crystal, case, theory, remark, result
a-InGaZnO (In:Ga:Zn = 1:3:6), "O atom (bonded to 2 In, 1 Ga and 1 Zn at 1.89 to 2.48 Å), quenched structure 4, no defects", LAK on r²SCAN geometries, such values missed their lab check; a learned potential made the glass, quadrupole coupling C_Q of ¹⁷O -2.33 MHz
amorphous In-Ga-Zn oxide (In:Ga:Zn = 10:1:1), "O atom (bonded to 3 In and 1 Zn; 2.81 Å from the defect) at interstitial H (charge -1; as H on metal; nearest metals In at 1.8 Å, In at 2.1 Å, In at 2.9 Å, In at 2.9 Å and In at 3.2 Å)", LAK on r²SCAN geometries, such values missed their lab check; a learned potential made the glass; usually not the lowest form at this charge, quadrupole coupling C_Q of ¹⁷O 3.02 MHz
a-InGaZnO₄ at a low density of 5.53 g/cm³, "O atom (bonded to 2 Ga and 1 Zn; 3.74 Å from the defect) at interstitial H (charge +1; as a hydroxyl; nearest metals Ga at 2.3 Å, Zn at 2.6 Å, Zn at 2.9 Å, Zn at 3.6 Å and Zn at 3.6 Å)", LAK on r²SCAN geometries, such values missed their lab check; a learned potential made the glass; includes a lasting rearrangement of the glass, quadrupole coupling C_Q of ¹⁷O 5.47 MHz
a-InGaZnO (In:Ga:Zn = 1:4:1), "O atom (bonded to 3 Ga; 3.18 Å from the defect) at an O vacancy holding two H (charge +2; as one H on metal and a hydroxyl; the missing O was bonded to 1 In and 2 Ga; nearest metals Ga at 1.6 Å, Ga at 2.0 Å, In at 2.6 Å, Ga at 3.2 Å and Ga at 3.3 Å)", DFT (r2SCAN), such values missed their lab check; a learned potential made the glass, quadrupole coupling C_Q of ¹⁷O 5.14 MHz; field-gradient asymmetry η 0.53
a-InGaZnO (In:Ga:Zn = 3:1:2), "O atom (bonded to 2 In and 2 Zn; 3.28 Å from the defect) at interstitial H (charge +1; as a hydroxyl; nearest metals In at 2.6 Å, In at 2.7 Å, In at 2.7 Å, Zn at 2.9 Å and Ga at 3.0 Å)", LAK on r²SCAN geometries, "such values missed their lab check; a learned potential made the glass; the structure isn't a minimum in HSE06; the sign means little, as η is near 1", quadrupole coupling C_Q of ¹⁷O -1.48 MHz
amorphous In-Ga-Zn oxide (In:Ga:Zn = 1:3:2), "O atom (bonded to 2 Ga and 1 Zn at 1.80 to 1.92 Å), defect-free, quenched sample 2", DFT (r2SCAN), such values missed their lab check; a learned potential made the glass, quadrupole coupling C_Q of ¹⁷O 5.38 MHz; field-gradient asymmetry η 0.48
a-InGaZnO (In:Ga:Zn = 2:1:1), "O atom (bonded to 2 In, 1 Ga and 1 Zn; 3.96 Å from the defect) at interstitial H (charge -1; as H on metal; nearest metals Zn at 1.7 Å, Zn at 1.8 Å, In at 2.1 Å, In at 3.1 Å and In at 3.3 Å)", LAK on r²SCAN geometries, such values missed their lab check; a learned potential made the glass; usually not the lowest form at this charge, quadrupole coupling C_Q of ¹⁷O 3.71 MHz
amorphous In-Ga oxide (In:Ga = 1:2), "O atom (neighbours Ga at 1.85 Å (which has 4 O), Ga at 1.98 Å (5 O), In at 2.13 Å (5 O); 3.13 Å from the defect) at an O vacancy (charge 0; the missing O was bonded to 4 In; nearest metals In at 1.9 Å, In at 2.1 Å, In at 2.2 Å, Ga at 3.3 Å and In at 3.6 Å)", DFT (r2SCAN), such values missed their lab check; a learned potential made the glass, quadrupole coupling C_Q of ¹⁷O 3.50 MHz; field-gradient asymmetry η 0.22
amorphous indium zinc oxide with an atomic In:Zn ratio of 1:5, "O atom (bonded to 4 Zn; 3.84 Å from the defect) at interstitial H (charge +1; as a hydroxyl; nearest metals Zn at 2.4 Å, Zn at 2.4 Å, Zn at 2.4 Å, Zn at 2.5 Å and Zn at 2.5 Å)", HSE06 on r²SCAN geometries, such values missed their lab check; a learned potential made the glass, quadrupole coupling C_Q of ¹⁷O 2.80 MHz
amorphous indium gallium oxide with an atomic In:Ga ratio of 1:1, "O atom (bonded to 4 In; 3.95 Å from the defect) at an O vacancy (charge 0; the missing O was bonded to 2 In and 1 Ga; nearest metals In at 1.6 Å, In at 1.8 Å, Ga at 2.2 Å, Ga at 3.6 Å and Ga at 3.7 Å)", HSE06 on r²SCAN geometries, such values missed their lab check; a learned potential made the glass, quadrupole coupling C_Q of ¹⁷O 3.25 MHz
amorphous In-Ga oxide (In:Ga = 3:1), "O atom (bonded to 2 In and 1 Ga; 3.78 Å from the defect) at an O vacancy holding two H (charge 0; as two H on metals; the missing O was bonded to 2 In and 2 Ga; nearest metals Ga at 2.1 Å, In at 2.1 Å, Ga at 2.2 Å, In at 2.5 Å and Ga at 3.3 Å)", DFT (r2SCAN), such values missed their lab check; a learned potential made the glass, quadrupole coupling C_Q of ¹⁷O 5.21 MHz; field-gradient asymmetry η 0.41
a-InGaZnO (In:Ga:Zn = 2:1:3), "O atom (bonded to 2 In and 2 Zn at 1.94 to 2.32 Å) (the higher in coupling of 2 such), quenched structure 2, no defects", LAK on r²SCAN geometries, such values missed their lab check; a learned potential made the glass, quadrupole coupling C_Q of ¹⁷O -1.25 MHz